reaction MoH(EtCp)* → MoH* + (EtCp)* on Mo(110) by rev-vdW-DF2 (remark: this method puts whole depositions too far uphill) → reaction energy (each species adsorbed separately) 0.21 eV
BBB(a) → B2(a) + B(a) on the Si-terminated (111) face of TiSi2, Strukturbericht C54 by RPBE//rev-vdW-DF2 (remark: not checked against measurements; the surface itself rearranges) → reaction energy (each species adsorbed separately) -0.24 eV
the reaction Ir(CH2CHCHCH2)* + O* → Ir* + CH2CHCH(CH2)O* on Ir(111) by rev-vdW-DF2 (remark: this method puts whole depositions too far uphill) → reaction energy (each species adsorbed separately) 0.82 eV
dissociation of Al(N(CH3)2)Cl* into AlCl* and N(CH3)2* on Al/Ir-terminated IrAl(110) by RPBE//rev-vdW-DF2 (remark: this method puts whole depositions too far uphill) → reaction energy (each species adsorbed separately) 0.59 eV
bromine transfer from adsorbed SiBr2Cl2 to the Si-terminated TiSi(210) surface (b < c < a setting) to form adsorbed SiBrCl2 by r2SCAN+rVV10//rev-vdW-DF2 (remark: not checked against measurements) → reaction energy (each species adsorbed separately) -1.74 eV
amorphous Al2O3, reaction Al-O + H2S → Al-SH + H-O of one molecule with one Al-O bond, at one 1.77 Å bond picked as typical, with the attacked Al bonded to 5 O, and the leaving O to 3 Al at angles of 127° and 130° to the bond by r2SCAN on r2SCAN+rVV10 geometries (remark: the same calculation in r2SCAN+rVV10 missed its lab check on reaction energies; a learned potential made the glass; other bonds change too; the search is unsure in glasses with a metal; the molecule falls apart with no barrier; the attacked bond doesn't fully break; includes a lasting rearrangement of the glass) → reaction energy (from the free gas and the empty glass, negative if favourable) 4.00 eV
dissociation of adsorbed CH3NH2 into adsorbed CH2NH2 and H on Ni/Si-terminated NiSi(010) (b < a < c setting) by RPBE//rev-vdW-DF2 (remark: not checked against measurements) → reaction energy (each species adsorbed separately) -0.19 eV
compacted SiO2 glass, reaction Si-O + H2O → Si-OH + H-O of one molecule with one Si-O bond, site-averaged over 3 representative bonds by r2SCAN on r2SCAN+rVV10 geometries (remark: the same calculation in r2SCAN+rVV10 missed its lab check on reaction energies; the glass is a bond-switching model; at some sites the attacked bond doesn't fully break) → reaction energy (from the free gas and the empty glass, negative if favourable) 1.06 eV
reaction Ti(N(CH3)2)2Cl2* → Ti(N(CH3)2)2Cl* + Cl* on N/Ti-terminated TiN(100) by r2SCAN+rVV10//rev-vdW-DF2 (remark: this method puts whole depositions too far uphill) → reaction energy (each species adsorbed separately) 0.99 eV
the reaction CNH2* → NH2* + C* on Al/Co-terminated CoAl(110) by r2SCAN+rVV10//rev-vdW-DF2 (remark: not checked against measurements; the slab's lower magnetic state isn't used) → reaction energy (each species adsorbed separately) 0.31 eV
Si(111) with one H bonded to every outermost Si atom, etch step (*Si)SiCl3 + HCl(g) → *SiH + SiCl4(g) (HCl breaking the last Si-Si back bond; once the site has reacted with 2 HCl), 1.15 nm² surface cell by r2SCAN+rVV10 (remark: not checked against measurements; other bonds change too; the product probably lies well above its usual form) → reaction energy (from the separated reactants to the separated products) -0.52 eV
H-covered Ge(110), reaction SnH4(g) + H* → SnH3* + H2(g) (exchange with a surface group; the two bonds swap partners) at a surface Ge atom, 1.36 nm² cell by ωB97M-V//r2SCAN+rVV10 with a CCSD(T) cluster correction (remark: not checked against measurements; other bonds change too; the product isn't quite the equation's) → reaction energy (from the separated reactants to the separated products) 0.31 eV, reaction energy (from the separated reactants to the adsorbed products, before desorption) 0.25 eV, desorption energy of the gaseous product 0.06 eV
the reaction CH3CH2CH* → CH3CH2C* + H* on Ru/Si-terminated CsCl-type RuSi(110) by r2SCAN+rVV10//rev-vdW-DF2 (remark: not checked against measurements) → reaction energy (each species adsorbed separately) -0.08 eV
CH3CNC* → CH3C* + CN* step on the Ni-terminated (100) facet of δ-Ni2Si, indexed with b < a < c by rev-vdW-DF2 (remark: not checked against measurements) → reaction energy (each species adsorbed separately) -0.39 eV
loss of one H atom from adsorbed CH3CH(CH3)NHCCH to the Co/Si-terminated CoSi(100) surface, leaving CH3CH(CH3)NCCH* and H* by r2SCAN+rVV10//rev-vdW-DF2 (remark: not checked against measurements; the slab's lower magnetic state isn't used) → reaction energy (each species adsorbed separately) 0.01 eV
the reaction CH2CHC* → CHCHC* + H* on Si-terminated hexagonal MoSi2(10-11) by RPBE//rev-vdW-DF2 (remark: not checked against measurements) → reaction energy (each species adsorbed separately) -0.14 eV
the reaction SiHN(C(CH3)(NCH3))(CH3)* → Me-amd* + SiH* on Si-terminated CoSi2(111), Me-amd: N,N'-dimethylacetamidinate by r2SCAN+rVV10//rev-vdW-DF2 (remark: not checked against measurements) → reaction energy (each species adsorbed separately) -0.24 eV
reaction Ta((CH3)3CN)(N(CH3)2)3* → Ta((CH3)3CN)(N(CH3)2)2* + N(CH3)2* on N-terminated ε-TaN(10-11) by rev-vdW-DF2 (remark: this method puts whole depositions too far uphill) → reaction energy (each species adsorbed separately) -1.96 eV
clean Ru(0001) surface, reaction [C2H5O]* + HfCp(NMe2)3 → NMe2* + [C2H5O]Hf(C5H5)(NMe2)2 (HfCp(NMe2)3 = (cyclopentadienyl)tris(dimethylamido)hafnium) at a full inhibitor layer of ethanol (bound by EtOH → C2H5O* + ½ H2; 5.7 per nm²), less one molecule per cell,, 1.57 nm² supercell by optB88-vdW//r2SCAN+rVV10 (remark: not checked against measurements; the separated products may be too high) → reaction energy (from the separated reactants to the separated products) 0.29 eV
reaction HCN* → CN* + H* on Si-terminated ZrSi2(021) (axes c < a < b) by rev-vdW-DF2 (remark: not checked against measurements) → reaction energy (each species adsorbed separately) -0.09 eV
the reaction N(CH3)2* → CH3NCH2* + H* on Si-terminated Mo3Si(110) by optB88-vdW//rev-vdW-DF2 (remark: not checked against measurements) → reaction energy (each species adsorbed separately) 0.44 eV
clean W(110) surface, reaction CH3O3S* + H2O → MeSO3H + OH* at a full inhibitor layer of methanesulfonic acid (bound by MeSO3H → CH3SO3* + ½ H2; 6.1 per nm²), 1.48 nm² supercell by r2SCAN+rVV10 (remark: this method missed its lab check on layers' densities and losses) → reaction energy (from the separated reactants to the adsorbed products) 0.38 eV, reaction energy (from the separated reactants to the separated products) 0.71 eV, desorption energy of the gaseous product 0.33 eV
reaction Mo((CH3)3CNH)(NH)* → Mo((CH3)3CNH2)N* on Mo/N-terminated β-Mo2N(001) by optB88-vdW//rev-vdW-DF2 (remark: this method puts whole depositions too far uphill) → reaction energy (each species adsorbed separately) 0.78 eV
reaction Rh(acac)(cod)* + O* → Rh(CH3C(O)CHC(CH2)O)(cod)* + OH* on Rh(211), acac: acetylacetonate, cod: 1,5-cyclooctadiene by r2SCAN+rVV10//rev-vdW-DF2 (remark: this method puts whole depositions too far uphill; the slab's lower magnetic state isn't used) → reaction energy (each species adsorbed separately) -1.38 eV
a-HfO2 with a surface OH coverage of 6.7 per nm², reaction BuCCH → C6H9* + H* (by C-H scission; BuCCH = 1-hexyne), 1.19 nm² supercell by rev-vdW-DF2//r2SCAN+rVV10 (remark: not checked against measurements; one patch of a glass that a learned potential made) → reaction energy (from the separated reactants to the adsorbed products) -0.10 eV
dissociation of adsorbed Al(N(CH3)2)2Cl into adsorbed Al(N(CH3)2)2 and Cl on Al-terminated Al3Ti(110) by RPBE//rev-vdW-DF2 (remark: this method puts whole depositions too far uphill) → reaction energy (each species adsorbed separately) 0.15 eV
amorphous TiO2 with 4.1 OH per nm², carrying the product of Ru(dmbd)(CO)3 → Ru(dmbd)(CO)2* + CO, reaction Ru(dmbd)(CO)2* + H2 → RuH(CO)2(dmbd·H)* (and then RuC8H12O2 leaves to the gas), 1.46 nm² cell by HSE06-D3(BJ)//r2SCAN+rVV10 (remark: not checked against measurements; one patch of a glass that a learned potential made) → reaction energy (from the separated reactants to the adsorbed products) -0.61 eV, reaction energy (from the separated reactants to the separated products) 0.45 eV, desorption energy of the gaseous product 1.05 eV
amorphous Si3N4 with 4.3 NH2 and 4.3 NH per nm², reaction [C4H8O]* + Ru(PhEt)(Et-chd) → [C4H8O]Ru(PhEt)* + Et-chd (Ru(PhEt)(Et-chd) = (1-ethyl-1,4-cyclohexadiene)(ethylbenzene)ruthenium) at a full inhibitor layer of butanal (bound by butanal → C4H8O*; 0.9 per nm²), 1.16 nm² cell by HSE06-D3(BJ)//r2SCAN+rVV10 (remark: not checked against measurements; a spectator ligand has slipped on or left its metal; its edge-sharing tetrahedra may be unusually reactive; one patch of a glass that a learned potential made; the slab has a lower form) → reaction energy (from the separated reactants to the adsorbed products) 1.16 eV, reaction energy (from the separated reactants to the separated products) 2.11 eV
amorphous Ta2O5 with 4.7 OH per nm², reaction O-H* + HfCl4 → O-HfCl3* + HCl at a full inhibitor layer of butanethiol (bound by BuSH + OH* → C4H9S* + H2O; 3.1 per nm²), less one molecule per cell,, 1.27 nm² cell by rev-vdW-DF2//r2SCAN+rVV10 (remark: not checked against measurements; one patch of a glass that a learned potential made; the separated products may be too high; the slab has a lower form) → reaction energy (from the separated reactants to the separated products) -0.62 eV
Ir(PF3)3* → Ir(PF3)2* + PF3* on Si-terminated IrSi(011) (lattice parameters b < a < c) by RPBE//rev-vdW-DF2 (remark: this method puts whole depositions too far uphill) → reaction energy (each species adsorbed separately) -0.31 eV
PtSi(011) surface step from PtCl2(CO)2* + SiI3* to PtCl(CO)2* + SiClI3* (terminating layer Si, crystal axes b < a < c) by optB88-vdW//rev-vdW-DF2 (remark: this method puts whole depositions too far uphill; a pose with a barely broken bond is lower; a bond is so stretched that an adsorbate may be little more than its pieces) → reaction energy (each species adsorbed separately) 0.28 eV
amorphous Si40C44H60 (SiC:H, [H] = 42 at.%), reaction Si-H + H2 → Si-H + H2 of one molecule with one Si-H bond, r(Si–H) = 1.49 Å, one bond selected for low E_TS, attacked Si CN = 1 (H) + 3 (C), leaving H CN = 1 (Si) by r2SCAN+rVV10 (remark: this method missed its lab check on reaction energies; the glass is a bond-switching model; an exchange, so it measures only a rearrangement of the glass) → reaction energy (from the free gas and the empty glass, with the by-product removed to the gas, negative if favourable) 0.00 eV